compound & case & functional & remark & result \\
\hline
α-Ga$_{2}$O$_{3}$:Sn (R-3c) with 1.56% of Ga replaced by Sn (6.5 × 10^20 cm^-3) & periodic array of neutral dopants, at the undoped r2SCAN lattice, no spin-orbit coupling & TASK on r2SCAN geometries & not checked against measurements & free-electron count per dopant 1 \\
hydroxyl-covered (0001) face of alpha-Al$_{2}$O$_{3}$ with 15.3 bridged OH groups/nm² & band of the rock of CH3 bonded to N (the 3rd highest in wavenumber of 3 such; 2 modes per cell) at the reacting site before the step O-H* + O-SiMe2(NMe2)* → (O)2SiMe2* + HNMe2 (earlier: SiMe2(NMe2)2 binds at O-H and loses NMe2 as HNMe2), 1.4 nm² cell & PBEsol & not checked against measurements; rough, from few k-points & in-plane IR intensity per cell (x + y) 17 km/mol \\